Calculations on IrCoNi2Al4 in R-3m, #166 with PBEsol+DMFT yield a largest long-lived d-shell local moment in the paramagnetic state of 0.385 Bohr magnetons and a largest instantaneous d-shell magnetic moment of 1.345 Bohr magnetons. With PBEsol, we obtain for a nanosheet of YSiTe3 an E_vac − E_CBM of 4.75 eV. Calculations on P substituting for S (P_S) (site 3 of 3) in Pt2S3 in C2/m, #12 (1 out of 18) with HSE06+D3(BJ) (remark: doubtful) yield a ΔE_sub of 0.23 eV. Calculations on a neutral missing Ge atom (v_Ge) in Ti6GeSi2 in P31m, #157 (54-atom supercell) with optB86b-vdW yield a near-Fermi-level density of states (DOS, window half-width ≈ 0.4 eV) of 0.810 states/eV per atom. Calculations on Sr2AsPF2 in Pm with HSE06 yield a calculated bandgap energy of 0.00 eV. Calculations on Rh6CoNiAl8 in I4/mmm with PBEsol yield a volume of 12.7 Å^3/atom. With r2SCAN, we obtain for BeLa3AlS7 in P6_3, #173 an a-axis lattice constant of 10.20 angstrom and a c of 5.987 angstrom. Calculations on Ta3NbC2N2 in Pmm2, #25 with HSE06 yield a calculated bandgap energy of 0.00 eV. Calculations on Ce substituting for Ti (Ce_Ti) in epsilon-Ti2N in P4_2/mnm, #136 (25% Ce doping) with TM yield a near-Fermi-level density of states (DOS, window half-width ≈ 0.4 eV) of 1.140 states/eV per atom. With HSE06, we obtain for In4GaAsSb4 in Imm2 a calculated lowest direct band-gap energy E_dir of 0.161 eV. With HSE06, we obtain for SrZnOTe in P2_1, #4 an a-axis lattice constant of 4.265 angstrom, a unit-cell edge length b of 6.420 angstrom and a c of 7.291 angstrom. Calculations on RuH in Fm-3m with r2SCAN+SOC yield a calculated bandgap energy of 0.00 eV. With rev-vdW-DF2, we obtain for CuAgN2C2O2 in P-1, #2 (remark: doubtful: the cell and its end members may not have kept one structure) an alloy formation enthalpy from the Cmcm parent compounds AgNCO and CuNCO of -6.437 meV atom⁻¹. With rVV10+SOC, we obtain for Ga substituting for Pd (Ga_Pd) in cubic PdSe2 (1 out of 8) a ΔE_sub of 0.18 eV. Calculations on Co substituting for Pt (Co_Pt) (site 1 of 3) in Pt5Al in Cmmm, #65 (1 out of 30) with PBEsol yield a ΔE_sub of 0.17 eV. With PBEsol, we obtain for MnAuCuAl in F-43m a near-Fermi-level density of states (DOS, window half-width ≈ 0.4 eV) of 0.361 states/eV per atom, a spin polarization P close to the Fermi level of -14.95 % and a highest spin moment of any atom of 3.515 Bohr magnetons.